Computed values

Compound & Symmetry & System & Theory & Remark & Result \\
\hline
Ba3Sn2 & R-3 & - & HSE06 & the magnetic order is undecided & largest atomic moment 0.02 μB; magnetisation 0.01 T \\
Mg3Ni2Si2 & Immm & - & r2SCAN & - & density 3.77 g/cm³; energy above competing phases 225 meV/atom; cohesive energy 3.56 eV/atom; states at Fermi level 0.36 per eV per atom \\
Bi$_4$O$_4$Se$_3$ & Amm2 & $\mathrm{As_{Se}}$ center & r2SCAN, against HSE06's band edges & - & defect's donor level, below the conduction-band bottom 0.80 eV; defect's deepest level, from the nearer band edge 0.43 eV; defect's acceptor level, above the valence-band top 0.43 eV; defect's classical barrier to capture 0.18 eV; peak energy of the acceptor's emission 0.56 eV \\
Mg$_3$Pt$_5$ & Cmmm & (111)-oriented surface & r2SCAN & - & surface energy 1.72 J/m² \\
ScCo$_3$Si$_2$ & P6/mmm & - & r2SCAN & - & shear modulus 129 GPa; Young's modulus 317 GPa \\
ScPd & Pm$\bar{3}$m & (211)-oriented surface & PBEsol & - & surface energy 1.52 J/m² \\
Ta$_9$VO$_{25}$ & I$\bar{4}$ & - & HSE06 & - & calculated band gap 4.07 eV \\
Mn$_6$Fe$_7$ & C2/m & - & r2SCAN & - & largest atomic moment 3.53 μB; magnetisation 1.56 T; size of the spin polarisation at Fermi level 4 %; lead of parallel spins over the best other order -82 meV per magnetic atom \\
HfPdAu$_2$ & Pmmn & (011)-oriented surface & r2SCAN & - & surface energy 1.51 J/m² \\
chalcopyrite AgGaSe$_2$ & I$\bar{4}$2d & (110)-oriented surface & r2SCAN+rVV10 & - & semilocal ionisation energy 5.64 eV; semilocal electron affinity 4.71 eV \\
Ta$_2$Be$_{17}$ & R$\bar{3}$m & - & r2SCAN & - & net moment 0.00 μB per atom \\
SrMg$_2$In$_2$ & I4/mmm & - & r2SCAN+rVV10 & - & density 4.38 g/cm³; energy above competing phases -1 meV/atom; cohesive energy 2.55 eV/atom; states at Fermi level 0.53 per eV per atom \\